DFT results

Calculations on a neutral Sn-on-Si antisite (site 4 of 4) in SnSi4C5 in R3m (40-atom cell) with r2SCAN yield a calculated largest spacing between adjacent energy levels near the Fermi level of 1.446 eV and a calculated E_gap (HOMO-LUMO) of 1.446 eV.
Calculations on the neutral point defect Ca_i in 6R-CaGe2 in R-3m (24-atom supercell, Ca-rich conditions) with PBEsol (remark: doubtful) yield a defect formation enthalpy ΔHf of 1.7 eV.
Calculations on a sheet of Bi2TaNbSe8 with LDA (remark: doubtful: the cell and its end members may not have kept one structure) yield a mixing enthalpy ΔH_mix with respect to BiTaSe4 and BiNbSe4 in the same 2D structure of -0.460 meV atom⁻¹.
With PBE, we obtain for Ga substituting for Ge in β-MoGe2 in I4/mmm (1 in 18) a mean density of states in a window of roughly ±0.4 eV centred on EF of 0.281 states/eV per atom.